* α-cristobalite SiO$_2$(101) slab with single (Q3) silanols at a coverage of 4.9 nm⁻², N atom (in C10H24MoN3; bonded to C and Mo; accepting an H bond from O; one of 2 alike) of the adsorbed product of the step O-H* + Mo(NtBu)2(NMe2)2 → O-Mo(NtBu)2(NMe2)* + HNMe2, surface concentration Γ = 0.61 nm⁻²: r2SCAN ΔSCF on r2SCAN+rVV10 geometries (remark: not checked against measurements; the product may have lower forms) core-level N 1s binding-energy shift (relative to N bonded to C and Mo in gaseous Mo(NtBu)2(NMe2)2) 0.71 eV, initial-state part of the N 1s shift (relative to N bonded to C and Mo in gaseous Mo(NtBu)2(NMe2)2) 1.16 eV, final-state (screening) part of the N 1s shift (relative to N bonded to C and Mo in gaseous Mo(NtBu)2(NMe2)2) -0.45 eV
* In$_2$IrLi [Fm$\bar{3}$m]: r2SCAN + Boltzmann transport with electron-phonon scattering (remark: this method missed its lab check) phonon-limited resistivity at 295 K 8.98 μΩ cm, electron mean free path at 295 K, as ρλ over the phonon-limited resistivity 10.9 nm
* amorphous gallium zinc oxide with an atomic Ga:Zn ratio of 1:1, Zn atom (neighbours O at 1.89, 1.93 and 1.97 Å; nearest metal Ga at 2.77 Å; 3.61 Å from the defect) at an O vacancy holding one H (charge 0; as H on metal; the missing O was bonded to 1 Ga and 3 Zn; nearest metals Zn at 2.0 Å, Zn at 2.0 Å, Ga at 2.0 Å, Zn at 2.1 Å and Zn at 3.6 Å): LAK on r2SCAN geometries (remark: a learned potential made the glass; this form is never the stable one in HSE06) net s spin on the atom (in its PAW sphere) 0.035 electrons, net p spin on the atom (in its PAW sphere) 0.048 electrons, net d spin on the atom (in its PAW sphere) 0.015 electrons
* ZrO2 [P42/nmc], Ni on Zr's site: r2SCAN meta-GGA (remark: this charge state isn't settled) Bader charge of the Ni atom (defect charge -4) 0.35 e